{"formula": "CrNpCl6", "sg": "C2/m", "xc": "r²SCAN+U+rVV10", "local magnetic moment on Cr [μ_B]": 2.88, "local magnetic moment on Np [μ_B]": 3.55}
{"formula": "Co3CaGe2", "sg": "P6/mmm", "xc": "r2SCAN", "average Bader charge of Ca [e]": 1.37, "average Bader charge of Co [e]": -0.26, "average Bader charge of Ge [e]": -0.29}
{"formula": "AlTiPd2", "sg": "P4/mmm", "xc": "r2SCAN", "formation energy [eV/atom]": -0.75}
{"formula": "PuLaTl2Se4", "sg": "P2/m", "xc": "r²SCAN+rVV10", "distance between the nearest plutonium and selenium atoms [Å]": 2.94, "distance between the nearest lanthanum and selenium atoms [Å]": 3.00, "distance between the nearest thallium and selenium atoms [Å]": 3.30}
{"formula": "Al3Rh2Nb", "sg": "P4/mmm", "xc": "r2SCAN", "bulk modulus [GPa]": 187}
{"formula": "Rh4TaTi5", "sg": "P4/mmm", "xc": "r2SCAN", "volume per atom [Å³ per atom]": 15.2}
{"formula": "Ba3Cu3Si2", "sg": "R-3m", "xc": "r2SCAN", "remark": "metallic, and in good metals electrons carry most of the heat", "electronic thermal conductivity at room temperature from the Wiedemann–Franz law (PBEsol) [W m⁻¹ K⁻¹]": 11, "bulk-to-shear modulus ratio": 2.39, "speed of sound (longitudinal) [km/s]": 3.58, "transverse acoustic velocity [km/s]": 1.86, "mean sound velocity v_m [km/s]": 2.08, "characteristic Debye temperature Θ [K]": 212, "minimum lattice thermal conductivity κ_min [W m⁻¹ K⁻¹]": 0.48}
{"formula": "PdMgBi2O6", "sg": "P2_1/c", "xc": "r²SCAN with spin–orbit coupling", "valence-band spin splitting [meV]": 0.00, "spin-splitting parameter α of the valence band [eV Å]": 0.00, "spin-splitting energy ΔE (CB) [meV]": 0.00, "spin-splitting coefficient α for conduction electrons [eV Å]": 0.00}
{"formula": "CeNiAs2", "sg": "I4/mmm", "xc": "r2SCAN", "volume per atom [Å³ per atom]": 19.3}
{"formula": "In2Au5Sb2", "sg": "P-1", "xc": "r2SCAN", "volume per atom [Å³ per atom]": 22.8}
{"formula": "LaCa3Sb3", "sg": "P2_13", "xc": "HSE06", "theoretical direct gap E_g^dir [eV]": 1.28, "theoretical band gap including spin-orbit coupling [eV]": 1.01, "theoretical direct gap E_g,dir with spin-orbit coupling included [eV]": 1.06}
{"formula": "KSc(SO4)2", "sg": "C2/m", "xc": "r2SCAN", "volume per atom [Å³ per atom]": 14.8}
{"formula": "Cu2AsF6", "sg": "C2/c", "xc": "r²SCAN+U+rVV10", "spin polarization of the current [%]": -100}
{"formula": "SrEuTe2", "sg": "R-3m", "xc": "HSE06", "theoretical direct gap E_g^dir [eV]": 1.75}
{"formula": "CsAg2(SeO3)2", "sg": "P-1", "xc": "r2SCAN", "distance between the nearest selenium and oxygen atoms [Å]": 1.66, "distance between the nearest silver and oxygen atoms [Å]": 2.25, "distance between the nearest cesium and oxygen atoms [Å]": 2.83}
{"formula": "UFrSe2", "sg": "P6_3/mmc", "xc": "r²SCAN+rVV10", "net magnetization [Bohr magnetons per atom]": 0.75}